An O atom (bonded to 1 In, 1 Ga and 1 Zn at 1.82 to 2.10 Å) in amorphous In-Ga-Zn oxide (In:Ga:Zn = 1:1:2) (defect-free, quenched sample 2) was studied in HSE06 on r2SCAN geometries (remark: such values missed their lab check; a learned potential made the glass), where its quadrupole coupling C_Q of ¹⁷O equals 4.90 MHz. Within r2SCAN with semicore states, an O atom (bonded to 1 In and 2 Ga at 1.88 to 2.13 Å) (the lower in coupling of 2 such) in amorphous In-Ga oxide (In:Ga = 1:5) (defect-free, quenched sample 2) (remark: such values missed their lab check; a learned potential made the glass) is found to have a quadrupole coupling C_Q of ¹⁷O of 5.27 MHz. An O atom (bonded to 2 In and 2 Ga; 3.28 Å from the defect) at an O vacancy (charge +2; the missing O was bonded to 1 In, 1 Ga and 2 Zn; nearest metals Zn at 1.9 Å, Ga at 2.1 Å, Zn at 2.5 Å, In at 3.0 Å and Ga at 3.1 Å) in am-InGaZnO4 was studied in LAK on r2SCAN geometries (remark: such values missed their lab check; a learned potential made the glass; the sign means little, as η is near 1), where its quadrupole coupling C_Q of ¹⁷O equals -3.05 MHz. Within HSE06 on r2SCAN geometries, an O atom (bonded to 1 In, 1 Ga and 1 Zn; 2.97 Å from the defect) at an O vacancy holding two H (charge 0; as two H on metals; the missing O was bonded to 1 In, 1 Ga and 2 Zn; nearest metals Ga at 1.8 Å, Zn at 1.8 Å, Zn at 2.5 Å, In at 2.9 Å and Zn at 3.5 Å) in a-In–Ga–Zn–O with cation ratio In:Ga:Zn = 1:3:6 (remark: such values missed their lab check; a learned potential made the glass; includes a lasting rearrangement of the glass) is found to have a quadrupole coupling C_Q of ¹⁷O of 4.42 MHz. Within DFT (r2SCAN), an O atom (bonded to 1 Ga and 3 Zn; to 1 Ga and 2 Zn without the defect; 3.92 Å from the defect) at an O vacancy holding two H (charge +2; as one H on metal and a hydroxyl; the missing O was bonded to 4 Zn; nearest metals Zn at 2.1 Å, Zn at 2.2 Å, Zn at 2.3 Å, Zn at 2.8 Å and Zn at 3.7 Å) in amorphous oxide of Ga and Zn in the atomic ratio 1:5 (remark: such values missed their lab check; a learned potential made the glass; the sign means little, as η is near 1) is found to have a quadrupole coupling C_Q of ¹⁷O of -1.80 MHz and a field-gradient asymmetry η of 0.93. An O atom (bonded to 4 In; 2.87 Å from the defect) at an O vacancy holding one H (charge +1; as H on metal; the missing O was bonded to 4 In; nearest metals In at 2.1 Å, In at 2.2 Å, In at 2.3 Å, In at 3.0 Å and Ga at 3.3 Å) in amorphous In-Ga oxide (In:Ga = 3:1) was studied in DFT (r2SCAN) (remark: such values missed their lab check; a learned potential made the glass), where its quadrupole coupling C_Q of ¹⁷O equals 2.72 MHz and its field-gradient asymmetry η equals 0.64. Within DFT (r2SCAN), an O atom (bonded to 2 In and 1 Ga; 2.84 Å from the defect) at interstitial H (charge -1; as a hydroxyl; nearest metals In at 2.4 Å, Zn at 2.6 Å, In at 2.8 Å, In at 2.8 Å and In at 3.1 Å) in amorphous In-Ga-Zn oxide (In:Ga:Zn = 4:1:1) (remark: such values missed their lab check; a learned potential made the glass; metals trap two of the electrons, and in HSE06 such forms are almost never as stable as charge +1; includes a lasting rearrangement of the glass) is found to have a quadrupole coupling C_Q of ¹⁷O of 5.68 MHz and a field-gradient asymmetry η of 0.42. Within HSE06 on r2SCAN geometries, an O atom (bonded to 3 In and 1 Zn at 1.89 to 2.21 Å) in a-In–Ga–Zn–O with cation ratio In:Ga:Zn = 10:1:1 (defect-free, quenched sample 4) (remark: such values missed their lab check; a learned potential made the glass) is found to have a quadrupole coupling C_Q of ¹⁷O of -0.58 MHz. Within HSE06 on r2SCAN geometries, an O atom (bonded to 3 In and 1 Zn; 2.51 Å from the defect) at interstitial H (charge -1; as a hydroxyl; nearest metals In at 2.4 Å, In at 2.6 Å, In at 2.6 Å, Ga at 2.7 Å and In at 3.0 Å) in amorphous In-Ga-Zn oxide (In:Ga:Zn = 5:1:3) (remark: such values missed their lab check; a learned potential made the glass; the structure isn't a minimum in HSE06; it may ionize in a larger cell; metals trap two of the electrons, and in HSE06 such forms are almost never as stable as charge +1) is found to have a quadrupole coupling C_Q of ¹⁷O of 3.26 MHz. An O atom (bonded to 1 In and 3 Zn; 3.36 Å from the defect) at interstitial H (charge +1; as a hydroxyl; nearest metals In at 2.3 Å, Zn at 2.5 Å, In at 2.6 Å, Zn at 3.0 Å and In at 3.1 Å) in a-In–Ga–Zn–O with cation ratio In:Ga:Zn = 2:1:3 was studied in LAK on r2SCAN geometries (remark: such values missed their lab check; a learned potential made the glass), where its quadrupole coupling C_Q of ¹⁷O equals 1.79 MHz. Within LAK on r2SCAN geometries, an O atom (bonded to 4 In; 3.95 Å from the defect) at an O vacancy holding one H (charge +1; as H on metal; the missing O was bonded to 4 In; nearest metals In at 2.0 Å, In at 2.5 Å, In at 2.6 Å, In at 3.0 Å and In at 3.7 Å) in am-In2O3 (remark: such values missed their lab check; a learned potential made the glass; the sign means little, as η is near 1) is found to have a quadrupole coupling C_Q of ¹⁷O of 1.81 MHz. Within DFT (r2SCAN), an O atom (bonded to 2 In and 1 Ga; 2.85 Å from the defect) at an O vacancy holding two H (charge 0; as two H on metals; the missing O was bonded to 1 In, 1 Ga and 2 Zn; nearest metals In at 1.9 Å, Ga at 2.0 Å, Zn at 2.1 Å, Zn at 2.2 Å and Zn at 3.6 Å) in a-In–Ga–Zn–O with cation ratio In:Ga:Zn = 2:1:1 (remark: such values missed their lab check; a learned potential made the glass) is found to have a quadrupole coupling C_Q of ¹⁷O of 5.23 MHz and a field-gradient asymmetry η of 0.63. Within HSE06 on r2SCAN geometries, an O atom (bonded to 4 Zn; 3.18 Å from the defect) at an O vacancy holding one H (charge +1; as H on metal; the missing O was bonded to 1 Ga and 2 Zn; nearest metals Ga at 1.7 Å, Zn at 1.9 Å, Zn at 2.9 Å, Ga at 3.4 Å and Zn at 3.4 Å) in amorphous In-Ga-Zn oxide (In:Ga:Zn = 1:1:4) (remark: such values missed their lab check; a learned potential made the glass) is found to have a quadrupole coupling C_Q of ¹⁷O of -2.16 MHz. An O atom (bonded to 2 In and 1 Ga; 2.75 Å from the defect) at an O vacancy holding one H (charge +1; as H on metal; the missing O was bonded to 1 In and 2 Ga; nearest metals Ga at 1.8 Å, In at 2.2 Å, Ga at 2.9 Å, Ga at 3.4 Å and Ga at 3.6 Å) in a-In–Ga–Zn–O with cation ratio In:Ga:Zn = 2:3:1 was studied in DFT (r2SCAN) (remark: such values missed their lab check; a learned potential made the glass; includes a lasting rearrangement of the glass), where its quadrupole coupling C_Q of ¹⁷O equals 5.58 MHz and its field-gradient asymmetry η equals 0.39. Within LAK on r2SCAN geometries, an O atom (bonded to 4 Zn; 3.74 Å from the defect) at an O vacancy holding one H (charge +1; as H on metal; the missing O was bonded to 2 Ga and 1 Zn; nearest metals Ga at 1.7 Å, Zn at 2.9 Å, Ga at 3.0 Å, Zn at 3.4 Å and Zn at 3.4 Å) in amorphous oxide of Ga and Zn in the atomic ratio 1:2 (remark: such values missed their lab check; a learned potential made the glass) is found to have a quadrupole coupling C_Q of ¹⁷O of 3.99 MHz. An O atom (of a hydroxyl; neighbours Zn at 2.13 Å (which has 4 O), In at 2.19 Å (6 O), In at 2.20 Å (6 O); H at 1.010 Å; 1.01 Å from the defect) at interstitial H (charge +1; as a hydroxyl; nearest metals Zn at 2.4 Å, Zn at 2.6 Å, In at 2.6 Å, In at 2.8 Å and In at 3.0 Å) in amorphous oxide of In and Zn in the atomic ratio 1:1 was studied in LAK on r2SCAN geometries (remark: such values missed their lab check; a learned potential made the glass; the sign means little, as η is near 1), where its quadrupole coupling C_Q of ¹⁷O equals 3.99 MHz and its field-gradient asymmetry η equals 0.96. Within HSE06 on r2SCAN geometries, an O atom (bonded to 2 In and 1 Ga; 2.43 Å from the defect) at an O vacancy holding one H (charge -1; as H on metal; the missing O was bonded to 2 In, 1 Ga and 1 Zn; nearest metals Zn at 1.9 Å, Ga at 2.0 Å, In at 2.1 Å, In at 2.4 Å and Ga at 3.4 Å) in amorphous In-Ga-Zn oxide (In:Ga:Zn = 3:1:2) (remark: such values missed their lab check; a learned potential made the glass; it may ionize in a larger cell; metals trap two of the electrons, and in HSE06 such forms are almost never as stable as charge +1) is found to have a quadrupole coupling C_Q of ¹⁷O of 5.41 MHz.